DFT results

Task: estimate the HISS result for a Si vacancy with added H near the interface of SiO2 on the polar faces of 4H-SiC (3.2 Å into the 4H-SiC from interface 1, the Si face, (0001), of 4H-SiC against SiO2) (remark: one site in one model; the defect moves or rebonds away from this site; the passivant doesn't stay bonded at the defect; not checked against measurements).
Answer: H binding energy Eb (vs. free atom, positive = bound, EF at the 4H-SiC VBM) 3.09 eV

Q: What does HISS give for V_O with added H near the a-Al2O3/a-InGaZnO4 interface (5.1 Å into the amorphous Al2O3 from interface 1) (remark: one site in one model; a nearby site is lower; a lower state of another sort isn't counted; a lower structure may be missing; the passivant doesn't stay bonded at the defect; not checked against measurements)?
A: The Eb(H) at EF = EV of a-InGaZnO4 (vs. free H atom, Eb > 0 means bound) is 6.27 eV and the detachment energy of hydrogen as a free atom when the Fermi level lies at midgap of amorphous InGaZnO4 is 4.50 eV.

Task: estimate the r2SCAN meta-GGA result for an N dangling bond (backed by three Ga) with added H near the interface of SiO2 on the polar faces of GaN (1.1 Å into the GaN from interface 2, the N face, (000-1), of GaN against SiO2) (remark: one site in one model; a lower structure may be missing; not checked against measurements).
Answer: H binding energy at fixed charge state q = 0 (free-atom reference, positive = bound) 4.60 eV, energy gain upon attaching an isolated hydrogen atom with the electron chemical potential at the VBM of GaN 4.60 eV, E_bind(H) (isolated-atom reference, exothermic positive, EF at midgap of GaN) 4.60 eV and binding energy relative to an isolated H atom with the Fermi level at the conduction band minimum of GaN (positive = bound) 3.56 eV

Q: What does HISS give for an N dangling bond (backed by two Si) with added H near the interface of Si2N2O on Si(001) (4.6 Å into the amorphous Si2N2O from interface 1) (remark: one site in one model; a lower structure may be missing; not checked against measurements)?
A: The H binding energy at fixed charge state q = 0 (free-atom reference, positive = bound) is 4.70 eV, the H detachment energy to a free atom (electron chemical potential at the Si valence band top, positive if bound) is 4.64 eV, the binding energy referenced to a single H atom in vacuum (Fermi level midway between the Si VBM and CBM, positive for exothermic binding) is 3.94 eV and the binding energy Eb with respect to a free H atom (EF at the Si CBM, Eb > 0 if bound) is 3.23 eV.

Task: estimate the HISS result for N substituting for O together with added H near the amorphous SiO2/amorphous InGaZnO4 interface (structural model 2) (1.5 Å into the amorphous InGaZnO4 from interface 1) (remark: one site in one model; not checked against measurements).
Answer: H binding energy at fixed charge state q = 0 (free-atom reference, positive = bound) 4.66 eV and binding energy Eb referenced to an isolated H atom, positive for a bound state, for the Fermi level at the conduction band minimum of amorphous InGaZnO4 4.66 eV

Task: estimate the HISS result for V_O with added H near the a-HfO2/a-InGaZn4O7 interface (1.0 Å into the amorphous HfO2 from interface 1) (remark: one site in one model; the defect moves or rebonds away from this site; a lower structure may be missing; the passivant doesn't stay bonded at the defect; includes a wider rearrangement of the stack; its depth differs with its charge; not checked against measurements).
Answer: Eb(H) at EF = EV of a-InGaZn4O7 (vs. free H atom, Eb > 0 means bound) 5.78 eV, detachment energy of hydrogen as a free atom when the Fermi level lies at midgap of amorphous InGaZn4O7 4.08 eV and binding energy Eb referenced to an isolated H atom, positive for a bound state, for the Fermi level at the conduction band minimum of amorphous InGaZn4O7 2.38 eV

Task: estimate the HSE06 hybrid DFT result for V_O with added H near the a-Al2O3/a-InGa3Zn2O8 interface (0.3 Å into the amorphous InGa3Zn2O8 from interface 1) (remark: one site in one model; includes a wider rearrangement of the stack; a lower structure may be missing; the passivant doesn't stay bonded at the defect; its depth differs with its charge; not checked against measurements).
Answer: H binding energy at fixed charge state q = +2 (free-atom reference, positive = bound) 0.20 eV, Eb(H) at EF = EV of a-InGa3Zn2O8 (vs. free H atom, Eb > 0 means bound) 5.33 eV, detachment energy of hydrogen as a free atom when the Fermi level lies at midgap of amorphous InGa3Zn2O8 3.90 eV and binding energy Eb referenced to an isolated H atom, positive for a bound state, for the Fermi level at the conduction band minimum of amorphous InGa3Zn2O8 2.47 eV

Q: What does HSE06 hybrid DFT give for the Cu_In-H complex near the amorphous Al2O3/bixbyite In2O3(001) interface (3.7 Å into the bixbyite In2O3 from interface 1) (remark: one site in one model; not checked against measurements)?
A: The H binding energy at fixed charge state q = 0 (free-atom reference, positive = bound) is 4.65 eV, the H binding energy at fixed charge state q = -1 (free-atom reference, positive = bound) is 2.58 eV, the binding energy EB of H (free-atom reference, εF = E_VBM of cubic bixbyite In2O3, positive for exothermic binding) is 5.64 eV, the binding energy with respect to free atomic hydrogen for a mid-gap Fermi level in bixbyite-type In2O3 (positive means favourable) is 4.65 eV and the Eb vs. free H atom (EF = Ec of bixbyite In2O3, > 0 if bound) is 3.45 eV.

Q: What does HSE06 hybrid DFT give for V_O with added H near the a-HfO2/a-SiO2 interface (1.2 Å into the amorphous HfO2 from interface 1) (remark: one site in one model; a nearby site is lower; a lower state of another sort isn't counted; a lower structure may be missing; the passivant doesn't stay bonded at the defect; not checked against measurements)?
A: The H binding energy at fixed charge state q = +2 (free-atom reference, positive = bound) is 1.23 eV.

Q: What does HSE06 hybrid DFT give for Hf on Zn's site with added H near the interface of amorphous Al2O3 on amorphous InGaZn4O7 (2.3 Å into the amorphous InGaZn4O7 from interface 1) (remark: one site in one model; not checked against measurements)?
A: The H binding energy at fixed charge state q = +2 (free-atom reference, positive = bound) is 2.02 eV, the Eb(H) at EF = EV of a-InGaZn4O7 (vs. free H atom, Eb > 0 means bound) is 4.66 eV, the detachment energy of hydrogen as a free atom when the Fermi level lies at midgap of amorphous InGaZn4O7 is 3.43 eV and the binding energy Eb referenced to an isolated H atom, positive for a bound state, for the Fermi level at the conduction band minimum of amorphous InGaZn4O7 is 2.62 eV.

Task: estimate the HISS result for an O dangling bond (backed by one Si) with added H near the interface of SiO2 on Si(001) (model 3) (5.4 Å into the amorphous SiO2 from interface 1) (remark: one site in one model; a lower structure may be missing; the same calculation in HSE06 missed its lab check).
Answer: H binding energy at fixed charge state q = 0 (free-atom reference, positive = bound) 5.45 eV, H detachment energy to a free atom (electron chemical potential at the Si valence band top, positive if bound) 5.45 eV, binding energy referenced to a single H atom in vacuum (Fermi level midway between the Si VBM and CBM, positive for exothermic binding) 4.92 eV and binding energy Eb with respect to a free H atom (EF at the Si CBM, Eb > 0 if bound) 4.22 eV

Task: estimate the r2SCAN meta-GGA result for V_In with added H near the a-Al2O3/a-In3GaZn2O8 interface (2.3 Å into the amorphous In3GaZn2O8 from interface 1) (remark: one site in one model; includes a wider rearrangement of the stack; the defect moves or rebonds away from this site; not checked against measurements).
Answer: H binding energy at fixed charge state q = +2 (free-atom reference, positive = bound) 4.46 eV, H binding energy at fixed charge state q = -2 (free-atom reference, positive = bound) 4.66 eV and binding energy Eb referenced to an isolated H atom, positive for a bound state, for the Fermi level at the conduction band minimum of amorphous In3GaZn2O8 4.45 eV

Q: What does HSE06 hybrid DFT give for an As dangling bond (backed by three Ga) with added H near the interface of HfO2 on GaAs(110) (0.9 Å into the GaAs from interface 1, the upper (110) face of GaAs against HfO2) (remark: one site in one model; a lower structure may be missing; not checked against measurements)?
A: The energy gain upon attaching an isolated hydrogen atom with the electron chemical potential at the VBM of GaAs is 2.39 eV, the E_bind(H) (isolated-atom reference, exothermic positive, EF at midgap of GaAs) is 1.77 eV and the binding energy relative to an isolated H atom with the Fermi level at the conduction band minimum of GaAs (positive = bound) is 1.14 eV.

Q: What does HSE06 hybrid DFT give for a Si dangling bond (backed by two Si and one O) with added H near the interface of HfO2/nitrided SiO2 on Si(001) (0.4 Å into the Si from interface 1, the upper (001) face of Si against SiO2) (remark: one site in one model; a lower structure may be missing; this method missed its lab check)?
A: The H binding energy at fixed charge state q = 0 (free-atom reference, positive = bound) is 3.63 eV, the H detachment energy to a free atom (electron chemical potential at the Si valence band top, positive if bound) is 3.34 eV, the binding energy referenced to a single H atom in vacuum (Fermi level midway between the Si VBM and CBM, positive for exothermic binding) is 3.63 eV and the binding energy Eb with respect to a free H atom (EF at the Si CBM, Eb > 0 if bound) is 3.61 eV.

Q: What does HSE06+D3(BJ) give for an O dangling bond (backed by three Hf) with added H near the interface of amorphous HfO2 on monolayer MoS2 (2.0 Å into the amorphous HfO2 from interface 1) (remark: one site in one model; a lower structure may be missing; not checked against measurements)?
A: The binding energy (positive if bound) relative to a free H atom (Fermi level at mid-gap of monolayer MoS2) is 3.99 eV and the binding energy (positive if bound) relative to a free H atom (Fermi level at the CBM of monolayer MoS2) is 2.93 eV.

Q: What does HSE06 hybrid DFT give for V_O with added H near the a-HfO2/a-InGa3Zn2O8 interface (1.4 Å into the amorphous InGa3Zn2O8 from interface 1) (remark: one site in one model; includes a wider rearrangement of the stack; a lower structure may be missing; the passivant doesn't stay bonded at the defect; its depth differs with its charge; not checked against measurements)?
A: The Eb(H) at EF = EV of a-InGa3Zn2O8 (vs. free H atom, Eb > 0 means bound) is 5.45 eV, the detachment energy of hydrogen as a free atom when the Fermi level lies at midgap of amorphous InGa3Zn2O8 is 4.02 eV and the binding energy Eb referenced to an isolated H atom, positive for a bound state, for the Fermi level at the conduction band minimum of amorphous InGa3Zn2O8 is 2.59 eV.

Task: estimate the HSE06 hybrid DFT result for a near-interfacial N-DB (backed by 2 Si, H added) in the Si3N4/Si(001) stack (0.7 Å into the Si from interface 1) (remark: one site in one model; a lower structure may be missing; this method missed its lab check).
Answer: binding energy referenced to a single H atom in vacuum (Fermi level midway between the Si VBM and CBM, positive for exothermic binding) 3.69 eV and binding energy Eb with respect to a free H atom (EF at the Si CBM, Eb > 0 if bound) 3.12 eV

Q: What does HISS give for an N dangling bond (backed by three Ga) with added H near the interface of Al2SiO5 on GaN(0001) (1.3 Å into the GaN from interface 2, the N face, (000-1), of GaN against Al2SiO5) (remark: one site in one model; a lower structure may be missing; not checked against measurements)?
A: The H binding energy at fixed charge state q = 0 (free-atom reference, positive = bound) is 4.88 eV, the energy gain upon attaching an isolated hydrogen atom with the electron chemical potential at the VBM of GaN is 4.88 eV, the E_bind(H) (isolated-atom reference, exothermic positive, EF at midgap of GaN) is 4.63 eV and the binding energy relative to an isolated H atom with the Fermi level at the conduction band minimum of GaN (positive = bound) is 2.61 eV.

Task: estimate the r2SCAN meta-GGA result for an O vacancy with added H near the interface of amorphous Al2O3 on β-Ga2O3(-201) (1.1 Å into the β-Ga2O3 from interface 1) (remark: one site in one model; the passivant doesn't stay bonded at the defect; its depth differs with its charge; not checked against measurements).
Answer: binding energy (positive if bound) relative to a free H atom (Fermi level at the VBM of β-Ga2O3) 4.59 eV

Task: estimate the HSE06 hybrid DFT result for W substituting for In, with H added, near the a-HfO2/a-In3GaZn2O8 interface (1.3 Å into the amorphous In3GaZn2O8 from interface 1) (remark: one site in one model; includes a wider rearrangement of the stack; its depth differs with its charge; not checked against measurements).
Answer: H binding energy at fixed charge state q = +3 (free-atom reference, positive = bound) 2.62 eV, Eb(H) at EF = EV of a-In3GaZn2O8 (vs. free H atom, Eb > 0 means bound) 5.05 eV, detachment energy of hydrogen as a free atom when the Fermi level lies at midgap of amorphous In3GaZn2O8 3.92 eV and binding energy Eb referenced to an isolated H atom, positive for a bound state, for the Fermi level at the conduction band minimum of amorphous In3GaZn2O8 2.79 eV

Task: estimate the r2SCAN meta-GGA result for a Ga dangling bond (backed by two As and one O) with added H near the interface of Al2O3 on Ga-terminated GaAs(001) (0.5 Å into the GaAs from interface 2, the lower cation-terminated (001) face of GaAs against Al2O3) (remark: one site in one model; a lower structure may be missing; not checked against measurements).
Answer: H binding energy at fixed charge state q = 0 (free-atom reference, positive = bound) 3.27 eV, energy gain upon attaching an isolated hydrogen atom with the electron chemical potential at the VBM of GaAs 2.73 eV, E_bind(H) (isolated-atom reference, exothermic positive, EF at midgap of GaAs) 3.16 eV and binding energy relative to an isolated H atom with the Fermi level at the conduction band minimum of GaAs (positive = bound) 3.23 eV

Q: What does r2SCAN meta-GGA give for an O vacancy with added H near the interface of orthorhombic Hf0.5Zr0.5O2(100) on amorphous SiO2 (0.3 Å into the orthorhombic Hf0.5Zr0.5O2 from interface 1) (remark: one site in one model; the passivant doesn't stay bonded at the defect; includes a wider rearrangement of the stack; its depth differs with its charge; not checked against measurements)?
A: The binding energy (positive if bound) relative to a free H atom (Fermi level at the VBM of orthorhombic Hf0.5Zr0.5O2) is 5.24 eV and the binding energy (positive if bound) relative to a free H atom (Fermi level at mid-gap of orthorhombic Hf0.5Zr0.5O2) is 3.01 eV.

Q: What does HSE06 hybrid DFT give for a regular Si-Si bond with added H near the interface of Si4O5N2 on Si(001) (1.0 Å into the Si from interface 1) (remark: one site in one model; the defect moves or rebonds away from this site; not checked against measurements)?
A: The H binding energy at fixed charge state q = 0 (free-atom reference, positive = bound) is 1.43 eV and the binding energy Eb with respect to a free H atom (EF at the Si CBM, Eb > 0 if bound) is 1.43 eV.

Task: estimate the r2SCAN meta-GGA result for a near-interface Si2O≡Si• center with added H in HfO2/Si(001) (0.5 Å into the Si from interface 1, the upper (001) face of Si against HfO2) (remark: one site in one model; a lower structure may be missing; the same calculation in HSE06 missed its lab check).
Answer: H binding energy at fixed charge state q = 0 (free-atom reference, positive = bound) 3.63 eV, H detachment energy to a free atom (electron chemical potential at the Si valence band top, positive if bound) 3.63 eV, binding energy referenced to a single H atom in vacuum (Fermi level midway between the Si VBM and CBM, positive for exothermic binding) 3.63 eV and binding energy Eb with respect to a free H atom (EF at the Si CBM, Eb > 0 if bound) 3.63 eV

Task: estimate the HISS result for V_O with added H near the a-Al2O3/a-SiO2 interface (1.2 Å into the amorphous Al2O3 from interface 1) (remark: one site in one model; a nearby site is lower; a lower state of another sort isn't counted; includes a wider rearrangement of the stack; a lower structure may be missing; the passivant doesn't stay bonded at the defect; its depth differs with its charge; not checked against measurements).
Answer: H binding energy at fixed charge state q = +2 (free-atom reference, positive = bound) 0.71 eV

Q: What does HISS give for V_O with added H near the a-HfO2/a-InGaZnO4 interface (2.4 Å into the amorphous InGaZnO4 from interface 1) (remark: one site in one model; includes a wider rearrangement of the stack; a lower structure may be missing; the passivant doesn't stay bonded at the defect; its depth differs with its charge; not checked against measurements)?
A: The Eb(H) at EF = EV of a-InGaZnO4 (vs. free H atom, Eb > 0 means bound) is 6.42 eV, the detachment energy of hydrogen as a free atom when the Fermi level lies at midgap of amorphous InGaZnO4 is 4.64 eV and the binding energy Eb referenced to an isolated H atom, positive for a bound state, for the Fermi level at the conduction band minimum of amorphous InGaZnO4 is 2.86 eV.

Task: estimate the HISS result for V_O with added H near the a-HfO2/a-In2O3 interface (1.3 Å into the amorphous In2O3 from interface 1) (remark: one site in one model; a nearby site is lower; a lower state of another sort isn't counted; a lower structure may be missing; the passivant doesn't stay bonded at the defect; its depth differs with its charge; not checked against measurements).
Answer: Eb(H) at EF = EV of a-In2O3 (vs. free H atom, Eb > 0 means bound) 5.91 eV, detachment energy of hydrogen as a free atom when the Fermi level lies at midgap of amorphous In2O3 4.43 eV and binding energy Eb referenced to an isolated H atom, positive for a bound state, for the Fermi level at the conduction band minimum of amorphous In2O3 2.95 eV

Task: estimate the HSE06 hybrid DFT result for a Si dangling bond (backed by three N) with added H near the interface of SiO2 on Si3N4 (6.8 Å into the amorphous Si3N4 from interface 1) (remark: one site in one model; a nearby site is lower; a lower state of another sort isn't counted; a lower structure may be missing; not checked against measurements).
Answer: H binding energy at fixed charge state q = 0 (free-atom reference, positive = bound) 3.78 eV

Task: estimate the HISS result for a Ge dangling bond (backed by three Ge) with added H near the interface of GeO2 on Ge(001) (model 2) (2.3 Å into the Ge from interface 1) (remark: one site in one model; a lower structure may be missing; not checked against measurements).
Answer: H binding energy at fixed charge state q = 0 (free-atom reference, positive = bound) 3.21 eV, H detachment energy to a free atom (electron chemical potential at the Ge valence band top, positive if bound) 3.21 eV, binding energy referenced to a single H atom in vacuum (Fermi level midway between the Ge VBM and CBM, positive for exothermic binding) 3.01 eV and binding energy Eb with respect to a free H atom (EF at the Ge CBM, Eb > 0 if bound) 2.55 eV